{"formula": "C12H12CuN10O6", "sg": "P-1", "xc": "r2SCAN+rVV10", "elastic modulus c24 [GPa]": -1.3, "elastic modulus c25 [GPa]": -1.7, "elastic modulus c26 [GPa]": 0.9, "elastic modulus c34 [GPa]": 3.2, "elastic modulus c35 [GPa]": 3.3, "elastic modulus c36 [GPa]": 0.2}
{"formula": "ThCr2Si2-type PrCo2Si2", "xc": "DFT (r2SCAN)", "elastic modulus c11 [GPa]": 240, "elastic modulus c12 [GPa]": 50.9, "elastic modulus c13 [GPa]": 89.8, "elastic modulus c33 [GPa]": 173, "elastic modulus c44 [GPa]": 109, "elastic modulus c66 [GPa]": 96.3}
{"formula": "SnTe2", "sg": "P21/m", "xc": "r2SCAN+rVV10", "elastic modulus c44 [GPa]": 26.7, "elastic modulus c55 [GPa]": 19.4, "elastic modulus c66 [GPa]": 20.4, "elastic modulus c15 [GPa]": 13.5, "elastic modulus c25 [GPa]": 9.2, "elastic modulus c35 [GPa]": -1.0}
{"formula": "As4 Ga2 Mg1 Sr2", "sg": "No. 12", "xc": "DFT (r2SCAN)", "elastic modulus c44 [GPa]": 20.9, "elastic modulus c55 [GPa]": 19.5, "elastic modulus c66 [GPa]": 23.1, "elastic modulus c15 [GPa]": -2.7, "elastic modulus c25 [GPa]": -1.7, "elastic modulus c35 [GPa]": 2.1}
{"formula": "K4P4O12·2H2O", "sg": "No. 2", "xc": "DFT (r2SCAN)", "elastic modulus c45 [GPa]": -0.2, "elastic modulus c46 [GPa]": 0.7, "elastic modulus c56 [GPa]": -1.4}
{"formula": "Sc2 Y1 Zr1", "sg": "No. 12", "xc": "DFT (r2SCAN)", "elastic modulus c46 [GPa]": -1.5}
{"formula": "Ir1 O6 Pt1 Sr2", "sg": "No. 12", "xc": "DFT (r2SCAN)", "elastic modulus c11 [GPa]": 178, "elastic modulus c12 [GPa]": 71.6, "elastic modulus c13 [GPa]": 78.0, "elastic modulus c22 [GPa]": 237, "elastic modulus c23 [GPa]": 137, "elastic modulus c33 [GPa]": 253}
{"formula": "Al1 Fe2 Mo1", "sg": "No. 225", "xc": "DFT (r2SCAN)", "elastic modulus c11 [GPa]": 237, "elastic modulus c12 [GPa]": 118, "elastic modulus c44 [GPa]": 127}